homogeneous gas reaction in which CoCl2 oxidatively adds CH3CH2I to afford Co(C2H5)Cl2I / PW6B95-D3(BJ)//ωB97X-D3(BJ) (remark: the same calculation in ωB97M-V missed its lab check on activation energies; the saddle lies below the product; backside and radical paths weren't searched) / activation enthalpy ΔH‡ at 298 K (quartet pathway, relative to isolated reactants): 64.9 kJ mol⁻¹
gas-phase abstraction Rh(MeCp)(chd) + NH2 → Rh(cyclo[C(CH2)CHCHCHCH])(chd) + NH3, chd: 1,3-cyclohexadiene / PW6B95-D3(BJ)//ωB97X-D3(BJ) (remark: the same calculation in ωB97M-V missed its lab check on activation energies) / ΔH‡ (298 K, doublet path, vs. separated reactants): 11.7 kJ mol⁻¹
the gas-phase protolysis HfCl4 + (CH3)2NNH2 → Hf(CH3N(CH3)NH)Cl3 + HCl / PBE0-D3(BJ)//ωB97X-D3(BJ) (remark: the same calculation in ωB97M-V missed its lab check on activation energies; the saddle lies below the separated products) / enthalpy of activation at 298 K (singlet pathway, from separated reactants): 8.7 kJ mol⁻¹
reaction of SiCl(CH3)2(OH) with H2O to form SiCl(CH3)(OH)2 and CH4 in the gas phase / PBE0-D3(BJ)//ωB97X-D3(BJ) (remark: the same calculation in ωB97M-V missed its lab check on activation energies) / enthalpy of activation at 298 K (singlet pathway, from separated reactants): 151.0 kJ mol⁻¹